## Hg2Al (space group P21/m)
DFT-r2SCAN results
remark: doubtful: it relaxed to a cell whose proportions differ from the given one's by over 8%
N(E) within ~0.2 eV of EF: 0.330 states/eV per atom